PBEsol run on Ti2Cu3 (Cmcm) finished: calculated band gap Eg = 0.00 eV